Calculated properties

Q: What does r2SCAN on r2SCAN+rVV10 geometries give for a surface Ge atom (bonded to 3 Ge, and to Si of the adsorbate; 0.4 Å below the adsorbate-free surface's top heavy atom; one of 2 alike) beside reacted Si2H6 (split into 2 × SiH3 (on Ge)) on bare Ge(100), with buckled dimers (p(2×2)) (coverage 0.78 per nm²) (remark: other products may be lower)?
A: The Bader charge on Ge in the ground state is -0.16 e, the Q_Bader of Ge (final state, incl. core-hole charge) is -0.66 e and the highest minus lowest initial-state Ge 3d5/2 core-level shift (CLS) among like atoms is 0.21 eV.

Task: estimate the r2SCAN result for S_{O} in alpha-quartz GeO2 (q = 0).
Answer: Q_Ge (Bader, single atom at r = 3.4 Å from the defect centre) 2.51 e and Q_O (Bader, single atom at r = 3.5 Å from the defect centre) -1.26 e

Q: What does r2SCAN on r2SCAN+rVV10 geometries give for a Ge atom (in GeH; bonded to H, and to 4 Mo of the surface) of reacted GeH4 (split into GeH (on Mo) and 3 × H (on Mo)) on clean Mo(110) (adsorbed at a surface density of 0.89 × 10¹⁴ per cm²) (remark: other products may be lower)?
A: The Bader charge on Ge in the ground state is -0.12 e, the Q_Bader of Ge (final state, incl. core-hole charge) is -0.36 e and the Bader electron gain ΔN of the adsorbate in response to core ionization (overestimates the transferred charge) is 1.17.

Task: estimate the r2SCAN result for B on Ge's site next to a vacancy of Si in zinc-blende SiGe (F-43m) (an ordered alloy, charge +1, atom: Ge with 3 Si at 2.39 to 2.42 Å, 2.3 Å from the defect).
Answer: ground-state Bader charge of Ge -0.28 e